Relaxed structures from a DFT study of the etch step *YF2 + *O + HF(g) + H2O(g) → *YF2-F + *O-H + H2O(g) (HF splitting its H-F bond over YF2 and O, with H2O as the proton's relay) on fluorinated bixbyite Y2O3(111), with 9.3 F per nm²

They can include metastable forms, forms that only their symmetry keeps from distorting, and reference structures, such as a clean host or a free molecule. Many lattices were held, and may come from another functional. Learned potentials proposed many of the starting structures, and made any amorphous part.

A slab (19 F, 3 H, 64 O and 48 Y atoms), relaxed in r2SCAN+rVV10 with the first 40 atoms held:
134
Lattice="14.9658 0 0 -7.4829 12.9608 0 0 0 25" pbc="T T F"
O -0.028 6.558 6
O -1.793 9.699 6
O 1.81 9.658 6.001
O 3.585 6.307 6.317
O -3.818 6.697 6.316
O 0.222 12.912 6.317
O 9.199 3.11 6.449
O 7.665 6.412 6.45
O 10.955 0.029 6.457
O 5.573 3.434 6.451
O 2.027 3.454 6.459
O 9.457 9.473 6.458
Y -0.003 8.639 6.75
Y 7.278 2.026 6.811
Y 9.565 5.29 6.811
Y 5.596 5.64 6.811
Y -1.866 5.791 6.893
Y 3.394 8.45 6.894
Y -1.538 11.675 6.894
Y 11.103 2.109 7.04
Y 3.754 2.286 7.041
Y 1.62 5.534 7.039
Y 7.582 8.562 7.041
Y -3.504 8.785 7.039
Y 1.873 11.597 7.039
Y 0.318 2.337 7.259
Y -5.621 11.512 7.259
Y 5.294 12.068 7.259
O 1.976 0.774 7.368
O 13.301 1.325 7.368
O 7.161 10.857 7.368
O 5.379 0.816 7.641
O 11.563 4.25 7.64
O 5.496 7.889 7.642
O -0.355 4.382 7.806
O 3.86 10.463 7.806
O -3.515 11.071 7.805
O -1.696 7.598 8.076
O 1.743 7.694 8.076
O -0.058 10.624 8.076
O 7.545 2.295 8.987
O 5.67 5.308 8.977
O 9.225 5.401 8.982
O 11.056 1.895 9.205
O 3.57 2.449 9.223
O 7.797 8.618 9.212
O 2.058 12.122 9.333
O 0.315 2.212 9.43
O 1.982 5.154 9.359
O -4.036 8.645 9.358
O -5.743 11.549 9.423
O 5.404 12.136 9.421
Y 13.174 1.357 9.849
Y 11.031 4.185 9.825
Y 5.816 7.446 9.825
Y 7.197 10.734 9.84
Y 2.06 0.869 9.865
Y 5.587 1.324 9.924
Y 0.025 4.36 10.033
Y -3.709 10.758 9.999
Y 3.691 10.788 9.993
Y 9.124 1.19 10.11
Y 9.362 7.3 10.139
Y 7.48 4.317 10.158
Y 3.933 4.466 10.155
Y 1.854 7.307 10.199
Y -2.099 7.693 10.201
Y 0.241 10.918 10.183
O -3.526 12.9 10.617
O 7.268 0.033 10.729
O -1.978 3.48 10.683
O -0.193 6.535 10.707
O 1.926 9.548 10.691
O 5.46 9.51 10.672
O -1.724 9.843 10.691
F 7.477 12.954 10.667
O 11.287 6.22 10.849
O 3.916 6.674 10.834
O 5.677 3.303 10.913
O 9.343 3.314 10.96
O 7.419 6.416 10.971
O 12.949 1.005 12.137
O 1.865 1.176 12.209
O 7.581 10.723 12.176
O -3.926 10.685 12.322
O 3.775 11.028 12.295
O 9.453 0.945 12.368
O 0.168 4.202 12.361
O 3.561 4.279 12.43
O 9.382 7.723 12.386
O 5.597 1.132 12.498
O 1.82 7.51 12.479
O -1.956 7.664 12.519
O 0.105 10.846 12.501
F 5.667 7.587 12.628
O 7.484 4.282 12.705
F 11.191 4.267 12.686
Y 3.743 0.031 12.824
Y 5.616 9.829 12.832
Y 0.024 0.024 12.863
Y -1.772 3.177 12.87
Y -1.837 9.799 12.94
Y 7.415 0.022 12.962
Y 3.641 6.438 13.033
Y -0.051 6.468 12.959
Y -3.739 6.571 13.04
Y 1.912 9.707 12.951
Y 9.285 3.133 13.1
Y 5.53 3.232 13.061
Y 7.551 6.426 13.106
Y 11.24 0.015 13.262
Y 9.324 9.754 13.269
Y 1.83 3.198 13.528
F -1.862 5.325 13.924
F 3.818 8.743 13.92
F -0.004 8.664 14.031
F -1.985 11.849 13.978
F 5.756 11.867 14.022
O -0.218 1.938 14.078
F 3.748 2.026 14.102
F 11.282 2.149 14.123
F 1.813 5.525 14.137
F 5.511 5.492 14.074
F 9.434 5.519 14.11
F 7.424 8.714 14.126
F -5.722 11.966 14.053
F 7.622 1.996 14.174
F -3.843 8.66 14.249
F 2.045 11.816 14.241
H -0.311 1.928 15.067
F 1.761 3.237 15.625
H 0.579 2.675 16.513
O -0.28 2.221 16.729
H -0.051 1.505 17.327

A slab (19 F, 3 H, 64 O and 48 Y atoms), relaxed in r2SCAN+rVV10 with the first 40 atoms held:
134
Lattice="14.9658 0 0 -7.4829 12.9608 0 0 0 25" pbc="T T F"
O -0.028 6.558 6
O -1.793 9.699 6
O 1.81 9.658 6.001
O 3.585 6.307 6.317
O -3.818 6.697 6.316
O 0.222 12.912 6.317
O 9.199 3.11 6.449
O 7.665 6.412 6.45
O 10.955 0.029 6.457
O 5.573 3.434 6.451
O 2.027 3.454 6.459
O 9.457 9.473 6.458
Y -0.003 8.639 6.75
Y 7.278 2.026 6.811
Y 9.565 5.29 6.811
Y 5.596 5.64 6.811
Y -1.866 5.791 6.893
Y 3.394 8.45 6.894
Y -1.538 11.675 6.894
Y 11.103 2.109 7.04
Y 3.754 2.286 7.041
Y 1.62 5.534 7.039
Y 7.582 8.562 7.041
Y -3.504 8.785 7.039
Y 1.873 11.597 7.039
Y 0.318 2.337 7.259
Y -5.621 11.512 7.259
Y 5.294 12.068 7.259
O 1.976 0.774 7.368
O 13.301 1.325 7.368
O 7.161 10.857 7.368
O 5.379 0.816 7.641
O 11.563 4.25 7.64
O 5.496 7.889 7.642
O -0.355 4.382 7.806
O 3.86 10.463 7.806
O -3.515 11.071 7.805
O -1.696 7.598 8.076
O 1.743 7.694 8.076
O -0.058 10.624 8.076
O 7.554 2.278 8.976
O 5.681 5.307 8.967
O 9.23 5.394 8.979
O 11.064 1.89 9.207
O 3.575 2.44 9.214
O 7.791 8.625 9.213
O -4.05 8.647 9.342
O 2.055 12.102 9.346
O 0.325 2.225 9.437
O 1.979 5.153 9.355
O -5.749 11.56 9.423
O 5.41 12.131 9.43
Y 11.042 4.178 9.836
Y 5.812 7.448 9.82
Y 2.064 0.869 9.857
Y 5.589 1.314 9.901
Y 13.18 1.355 9.865
Y 7.199 10.743 9.866
Y 0.012 4.389 10.025
Y -3.718 10.754 9.989
Y 3.695 10.775 10
Y 9.128 1.18 10.107
Y 7.491 4.312 10.138
Y 3.941 4.457 10.125
Y 9.351 7.299 10.124
Y 1.844 7.288 10.217
Y -2.118 7.703 10.188
Y 0.245 10.911 10.189
O -3.512 12.885 10.603
F 0.007 0.02 10.721
O 7.258 0.034 10.734
O -1.951 3.48 10.698
O -0.221 6.577 10.675
O 1.922 9.509 10.734
O 5.454 9.504 10.676
O -1.731 9.854 10.683
O 11.274 6.224 10.835
O 3.915 6.667 10.829
O 5.698 3.285 10.885
O 9.341 3.296 10.941
O 7.413 6.411 10.957
O 12.891 0.994 12.136
O 1.958 1.209 12.188
O 7.575 10.698 12.177
O 3.574 4.221 12.349
O -3.934 10.682 12.315
O 3.764 11.017 12.302
O 9.438 0.939 12.373
O 0.219 4.353 12.382
O 9.359 7.725 12.369
O 5.56 1.134 12.537
O -2.016 7.689 12.511
O 0.11 10.86 12.49
F 11.162 4.255 12.642
O 1.808 7.391 12.59
F 5.669 7.576 12.635
O 7.496 4.28 12.673
Y 5.617 9.831 12.835
Y -3.743 12.948 12.799
Y 0.001 0.127 12.935
Y -1.737 3.154 12.905
Y -1.848 9.822 12.925
Y 7.408 0.025 12.961
Y 5.552 3.241 13.027
Y 3.685 6.383 13.031
Y -0.17 6.539 12.979
Y -3.785 6.563 13.024
Y 1.906 9.685 12.973
Y 9.29 3.123 13.083
Y 7.554 6.425 13.09
Y 11.228 0.007 13.264
Y 9.298 9.759 13.263
Y 1.755 3.149 13.382
O -0.126 2.051 13.873
F -1.969 5.31 13.919
F 3.819 8.729 13.915
F -0.044 8.735 13.981
F -1.991 11.843 13.988
F 5.751 11.877 14.026
F -5.702 11.996 14.032
F 11.271 2.153 14.138
F 5.541 5.452 14.065
F 9.42 5.518 14.118
F 7.422 8.699 14.138
F 7.609 2.01 14.168
F 2.032 11.79 14.248
F 3.768 2.051 14.298
F -3.893 8.646 14.255
F 2.385 5.167 14.482
H 1.12 5.705 15.341
O 0.227 6.123 15.351
H 2.915 2.346 15.482
F 2.068 2.687 15.81
H -0.377 5.512 15.786

A slab (19 F, 3 H, 64 O and 48 Y atoms), relaxed in r2SCAN+rVV10 with the first 40 atoms held:
134
Lattice="14.9658 0 0 -7.4829 12.9608 0 0 0 25" pbc="T T F"
O -0.028 6.558 6
O -1.793 9.699 6
O 1.81 9.658 6.001
O 3.585 6.307 6.317
O -3.818 6.697 6.316
O 0.222 12.912 6.317
O 9.199 3.11 6.449
O 7.665 6.412 6.45
O 10.955 0.029 6.457
O 5.573 3.434 6.451
O 2.027 3.454 6.459
O 9.457 9.473 6.458
Y -0.003 8.639 6.75
Y 7.278 2.026 6.811
Y 9.565 5.29 6.811
Y 5.596 5.64 6.811
Y -1.866 5.791 6.893
Y 3.394 8.45 6.894
Y -1.538 11.675 6.894
Y 11.103 2.109 7.04
Y 3.754 2.286 7.041
Y 1.62 5.534 7.039
Y 7.582 8.562 7.041
Y -3.504 8.785 7.039
Y 1.873 11.597 7.039
Y 0.318 2.337 7.259
Y -5.621 11.512 7.259
Y 5.294 12.068 7.259
O 1.976 0.774 7.368
O 13.301 1.325 7.368
O 7.161 10.857 7.368
O 5.379 0.816 7.641
O 11.563 4.25 7.64
O 5.496 7.889 7.642
O -0.355 4.382 7.806
O 3.86 10.463 7.806
O -3.515 11.071 7.805
O -1.696 7.598 8.076
O 1.743 7.694 8.076
O -0.058 10.624 8.076
O 7.546 2.291 8.985
O 5.669 5.304 8.977
O 9.224 5.397 8.983
O 11.053 1.893 9.206
O 3.577 2.446 9.221
O 7.794 8.618 9.216
O 2.05 12.121 9.341
O 0.321 2.214 9.432
O 1.986 5.154 9.355
O -4.041 8.639 9.351
O -5.745 11.555 9.425
O 5.412 12.132 9.426
Y 11.041 4.178 9.831
Y 5.815 7.446 9.823
Y 2.061 0.868 9.865
Y 5.586 1.322 9.905
Y 13.175 1.355 9.864
Y 7.2 10.739 9.864
Y 0.013 4.372 10.017
Y -3.712 10.749 9.992
Y 3.691 10.789 9.996
Y 9.123 1.19 10.118
Y 9.36 7.296 10.139
Y 7.485 4.317 10.153
Y 3.931 4.459 10.154
Y 1.858 7.306 10.199
Y -2.103 7.693 10.198
Y 0.235 10.92 10.187
O -3.505 12.886 10.604
F 0.002 0.01 10.716
O 7.252 0.041 10.748
O -1.969 3.475 10.687
O -0.192 6.56 10.688
O 1.92 9.545 10.696
O 5.449 9.502 10.675
O -1.728 9.841 10.689
O 11.286 6.215 10.85
O 3.918 6.661 10.847
O 5.684 3.292 10.912
O 9.343 3.315 10.965
O 7.414 6.413 10.974
O 12.89 0.992 12.133
O 1.947 1.205 12.183
O 7.582 10.681 12.176
O 0.194 4.277 12.313
O -3.927 10.675 12.312
O 3.762 11.018 12.303
O 9.435 0.946 12.376
O 3.557 4.248 12.43
O 9.383 7.714 12.387
O 1.823 7.494 12.493
O -1.96 7.659 12.516
O 0.096 10.845 12.504
O 5.564 1.139 12.569
O 7.481 4.282 12.716
F 11.193 4.262 12.715
F 5.66 7.574 12.655
Y 5.616 9.828 12.834
Y -3.749 12.952 12.798
Y 0.009 0.12 12.93
Y -1.724 3.146 12.905
Y -0.06 6.476 12.946
Y -1.843 9.791 12.94
Y 7.408 0.02 12.974
Y 3.633 6.415 13.036
Y -3.738 6.557 13.039
Y 1.91 9.704 12.953
Y 9.292 3.128 13.105
Y 5.534 3.247 13.051
Y 7.557 6.432 13.107
Y 11.23 0.012 13.265
Y 9.309 9.753 13.26
Y 1.726 3.164 13.44
O -0.13 2.023 13.893
F -1.842 5.325 13.939
F 3.808 8.734 13.931
F -0.008 8.665 14.041
F -1.997 11.832 14.001
F 5.751 11.868 14.022
F -5.696 11.988 14.033
F 5.49 5.466 14.102
F 9.429 5.526 14.128
F 7.434 8.69 14.145
F 7.624 1.997 14.202
F 11.256 2.134 14.154
F 1.811 5.463 14.173
F -3.837 8.66 14.245
F 2.017 11.813 14.246
F 3.695 2.016 14.278
F 1.728 3.311 15.819
H 3.567 1.544 15.863
H 2.205 2.582 16.312
O 3.064 1.501 16.712
H 3.681 1.706 17.421

A slab (19 F, 3 H, 64 O and 48 Y atoms), relaxed in r2SCAN+rVV10 with the first 40 atoms held:
134
Lattice="14.9658 0 0 -7.4829 12.9608 0 0 0 25" pbc="T T F"
O -0.028 6.558 6
O -1.793 9.699 6
O 1.81 9.658 6.001
O 3.585 6.307 6.317
O -3.818 6.697 6.316
O 0.222 12.912 6.317
O 9.199 3.11 6.449
O 7.665 6.412 6.45
O 10.955 0.029 6.457
O 5.573 3.434 6.451
O 2.027 3.454 6.459
O 9.457 9.473 6.458
Y -0.003 8.639 6.75
Y 7.278 2.026 6.811
Y 9.565 5.29 6.811
Y 5.596 5.64 6.811
Y -1.866 5.791 6.893
Y 3.394 8.45 6.894
Y -1.538 11.675 6.894
Y 11.103 2.109 7.04
Y 3.754 2.286 7.041
Y 1.62 5.534 7.039
Y 7.582 8.562 7.041
Y -3.504 8.785 7.039
Y 1.873 11.597 7.039
Y 0.318 2.337 7.259
Y -5.621 11.512 7.259
Y 5.294 12.068 7.259
O 1.976 0.774 7.368
O 13.301 1.325 7.368
O 7.161 10.857 7.368
O 5.379 0.816 7.641
O 11.563 4.25 7.64
O 5.496 7.889 7.642
O -0.355 4.382 7.806
O 3.86 10.463 7.806
O -3.515 11.071 7.805
O -1.696 7.598 8.076
O 1.743 7.694 8.076
O -0.058 10.624 8.076
O 7.546 2.29 8.987
O 5.663 5.305 8.977
O 9.224 5.398 8.98
O 11.054 1.892 9.203
O 3.574 2.445 9.222
O 7.793 8.62 9.214
O 2.054 12.119 9.338
O 0.319 2.218 9.433
O 1.982 5.153 9.358
O -4.04 8.642 9.351
O -5.746 11.559 9.425
O 5.416 12.131 9.425
Y 11.036 4.181 9.827
Y 5.813 7.445 9.824
Y 2.061 0.874 9.874
Y 5.586 1.321 9.918
Y 13.175 1.352 9.854
Y 7.202 10.74 9.862
Y 0.01 4.375 10.015
Y -3.714 10.754 9.994
Y 3.694 10.788 9.996
Y 9.124 1.188 10.114
Y 9.358 7.3 10.134
Y 7.483 4.318 10.15
Y 3.928 4.454 10.161
Y 1.857 7.305 10.201
Y -2.103 7.696 10.198
Y 0.24 10.915 10.185
O -3.519 12.889 10.608
F 0.008 0.015 10.72
O 7.261 0.033 10.737
O -1.972 3.473 10.678
O -0.193 6.557 10.697
O 1.926 9.541 10.697
O 5.451 9.504 10.674
O -1.728 9.843 10.689
O 11.285 6.219 10.844
O 3.916 6.656 10.848
O 5.684 3.3 10.909
O 9.344 3.312 10.958
O 7.416 6.416 10.967
O 12.887 0.992 12.122
O 1.942 1.228 12.222
O 7.583 10.689 12.177
O 0.161 4.277 12.331
O -3.926 10.68 12.317
O 3.765 11.019 12.3
O 9.438 0.947 12.377
O 3.546 4.229 12.445
O 9.379 7.722 12.38
O 5.571 1.136 12.515
O 1.818 7.491 12.494
O -1.959 7.66 12.514
O 0.101 10.841 12.502
F 5.665 7.579 12.642
O 7.488 4.286 12.7
F 11.192 4.266 12.695
Y 3.741 -0.001 12.807
Y 5.618 9.829 12.833
Y 0.019 0.107 12.932
Y -1.758 3.129 12.876
Y -1.842 9.795 12.939
Y 7.405 0.019 12.964
Y 3.642 6.414 13.038
Y -0.062 6.486 12.957
Y -3.748 6.569 13.034
Y 1.913 9.702 12.955
Y 9.289 3.132 13.096
Y 5.547 3.24 13.051
Y 7.555 6.433 13.102
Y 11.229 0.008 13.264
Y 9.31 9.755 13.263
Y 1.672 3.22 13.481
O -0.171 1.993 13.929
F 3.813 8.731 13.922
F -1.894 5.353 13.967
F -0.011 8.662 14.04
F -1.986 11.842 13.982
F 5.751 11.87 14.017
F -5.699 11.983 14.038
F 11.277 2.147 14.141
F 5.505 5.469 14.081
F 9.431 5.525 14.117
F 7.433 8.693 14.139
F 7.605 2.006 14.17
F 1.866 5.474 14.168
F -3.841 8.656 14.241
F 2.024 11.809 14.241
F 3.836 1.972 14.303
H 3.075 2.372 15.422
H -0.308 3.1 15.433
H -0.928 4.515 15.541
O -0.108 4.025 15.684
F 2.297 2.84 15.796

A slab (19 F, 3 H, 64 O and 48 Y atoms), relaxed in r2SCAN+rVV10 with the first 40 atoms held:
134
Lattice="14.9658 0 0 -7.4829 12.9608 0 0 0 25" pbc="T T F"
O -0.028 6.558 6
O -1.793 9.699 6
O 1.81 9.658 6.001
O 3.585 6.307 6.317
O -3.818 6.697 6.316
O 0.222 12.912 6.317
O 9.199 3.11 6.449
O 7.665 6.412 6.45
O 10.955 0.029 6.457
O 5.573 3.434 6.451
O 2.027 3.454 6.459
O 9.457 9.473 6.458
Y -0.003 8.639 6.75
Y 7.278 2.026 6.811
Y 9.565 5.29 6.811
Y 5.596 5.64 6.811
Y -1.866 5.791 6.893
Y 3.394 8.45 6.894
Y -1.538 11.675 6.894
Y 11.103 2.109 7.04
Y 3.754 2.286 7.041
Y 1.62 5.534 7.039
Y 7.582 8.562 7.041
Y -3.504 8.785 7.039
Y 1.873 11.597 7.039
Y 0.318 2.337 7.259
Y -5.621 11.512 7.259
Y 5.294 12.068 7.259
O 1.976 0.774 7.368
O 13.301 1.325 7.368
O 7.161 10.857 7.368
O 5.379 0.816 7.641
O 11.563 4.25 7.64
O 5.496 7.889 7.642
O -0.355 4.382 7.806
O 3.86 10.463 7.806
O -3.515 11.071 7.805
O -1.696 7.598 8.076
O 1.743 7.694 8.076
O -0.058 10.624 8.076
O 7.544 2.293 8.991
O 5.67 5.304 8.978
O 9.223 5.394 8.984
O 11.055 1.895 9.207
O 3.575 2.448 9.222
O 7.795 8.616 9.215
O 2.054 12.118 9.339
O 0.32 2.215 9.432
O 1.984 5.158 9.353
O -4.044 8.641 9.354
O -5.745 11.554 9.424
O 5.408 12.133 9.424
Y 11.04 4.177 9.831
Y 5.822 7.448 9.82
Y 2.062 0.863 9.86
Y 5.587 1.323 9.919
Y 13.175 1.355 9.863
Y 7.2 10.74 9.86
Y 0.019 4.369 10.022
Y -3.712 10.756 9.996
Y 3.693 10.787 9.995
Y 9.124 1.188 10.116
Y 9.358 7.294 10.14
Y 7.481 4.313 10.162
Y 3.929 4.464 10.152
Y 1.856 7.306 10.194
Y -2.112 7.696 10.193
Y 0.237 10.916 10.186
O -3.509 12.891 10.611
O 7.263 0.031 10.739
F 14.961 0.005 10.707
O -1.963 3.479 10.693
O -0.2 6.561 10.679
O 1.923 9.539 10.7
O 5.452 9.504 10.672
O -1.729 9.842 10.688
O 3.922 6.676 10.832
O 5.67 3.303 10.923
O 11.282 6.212 10.853
O 9.346 3.316 10.97
O 7.416 6.409 10.978
O 12.889 0.991 12.13
O 1.926 1.188 12.168
O 7.581 10.683 12.172
O 0.218 4.289 12.333
O -3.924 10.678 12.318
O 3.763 11.013 12.302
O 9.443 0.941 12.371
O 3.528 4.29 12.432
O 9.382 7.714 12.389
O 5.594 1.135 12.532
O 1.821 7.476 12.495
O -1.967 7.66 12.511
O 0.099 10.832 12.505
F 5.667 7.579 12.643
O 7.478 4.274 12.73
F 11.199 4.267 12.739
Y 3.748 0.016 12.818
Y 5.621 9.83 12.832
Y 0.001 0.109 12.923
Y -1.717 3.147 12.906
Y -0.079 6.485 12.917
Y -1.85 9.796 12.937
Y 7.416 0.015 12.972
Y 3.659 6.438 13.014
Y -3.747 6.561 13.041
Y 1.912 9.701 12.951
Y 9.29 3.123 13.11
Y 5.51 3.236 13.066
Y 7.556 6.424 13.112
Y 11.23 0.011 13.263
Y 9.31 9.759 13.259
Y 1.753 3.091 13.431
O -0.135 2.017 13.889
F 3.811 8.729 13.928
F -1.824 5.333 13.966
F -1.988 11.836 13.988
F 5.749 11.863 14.022
F -5.707 11.982 14.027
F 3.702 2.04 14.124
F 5.488 5.48 14.095
F 9.429 5.533 14.137
F -0.008 8.643 14.052
F 7.43 8.695 14.142
F 7.644 1.976 14.201
F 11.263 2.129 14.158
F -3.837 8.657 14.249
F 2.02 11.801 14.243
F 1.796 5.538 14.315
F 1.849 3.116 15.796
H 1.488 5.631 15.906
H 1.615 3.941 16.328
O 1.38 5.246 16.812
H 0.468 5.398 17.077
